compound  case  functional  remark  Hf-177 isotropic HFCC [MHz]  axial part (A∥ − A_iso)/2 of the ¹⁷⁷Hf hyperfine tensor [MHz]
m-hafnium(IV) oxide  nearest-neighbor Zr_Hf–Ta_Hf pair, charge -1, spin 1, about C1 symmetry, nucleus: Hf with 7 O at 2.06 to 2.24 Å, 4.04 Å from the atom with the most spin  PBEsol on HSE06 geometries  hardly checked against measurements for such a metal; the isotropic part lacks core polarization  4.91  0.42